Computed values

When a dilute Pt dopant in rhombohedral Mo3 N2 (R$\bar{3}$m) is calculated with r2SCAN meta-GGA, the ΔH$_{sol}$(Pt on Mo site) is 0.49 eV, the ΔH$_{sol}$(Pt on Mo site) at saturation is 1.19 eV and the Pt_Mo defect relaxation volume ΔV$_{rel}$ is 1.0 Å3.